the reaction Ir(hfac)(CO)2* → Ir(CF3C(O)CC(CF3)O)(CO)2* + H* on Ir(111) precovered with 4.3 C2H5 per nm², 1.61 nm² cell, hfac: hexafluoroacetylacetonate by rev-vdW-DF2 (remark: the barrier may be too high, as the path starts above the reactants' lowest state) -> r(C···H) of the scissile bond in the transition structure 1.50 Å, imaginary frequency of the transition state (magnitude, rigid slab) 1047 cm-1, total net Bader charge of the adsorbed species in the TS geometry -0.86 e, zero-point energy contribution to the forward activation barrier -0.23 eV